DFT results

## NaCo2(SeO4)2(OH)2 (space group P-1)
r2SCAN+U results
energy of formation: -1.13 eV/atom

## LiAlVF6 (space group P312)
r2SCAN+U results
largest atomic moment: 2.28 μB
magnetisation: 0.00 T
lead of parallel spins over the best other order: -1.2 meV per magnetic atom

## Be2BCN (space group R3m)
HSE06 hybrid DFT results
energy of formation: -0.65 eV/atom

## MgTiMo2O6 (space group Imm2)
HSE06 hybrid DFT results
largest atomic moment: 1.51 μB
magnetisation: 0.00 T
lead of parallel spins over the best other order: -94 meV per magnetic atom

## Tl2PtI6 (space group P4/mnc)
r2SCAN+rVV10 results
density: 7.02 g/cm³
cohesive energy: 2.62 eV/atom

## LiLuO2 (space group I41/amd)
r2SCAN+D3 results
volume: 11.6 Å³/atom

## NaYS2 (space group P6_3mc)
HSE06 hybrid DFT results
theoretical least direct gap: 4.11 eV
density: 3.19 g/cm³
energy above competing phases: 26 meV/atom

## Mn9Pt8B2 (space group Cmmm)
r2SCAN meta-GGA results
net moment: 0.00 μB/atom